First-principles data

Compound	Symmetry	System	Method	Result
Zn3Se2Te	Imm2, orthorhombic	+3% (001) biaxial strain, out-of-plane dimension fixed	PBEsol	lowest Γ-point phonon frequency excluding acoustic modes (imaginary reported as negative) 61.52 cm⁻¹
GaIr2Ti	Fm-3m, cubic	-	PBEsol	density of electronic states g(E) within roughly 0.2 eV on either side of the Fermi level 1.323 states/eV per atom; mean magnitude of the group velocity on the Fermi surface 1.827 10⁵ m/s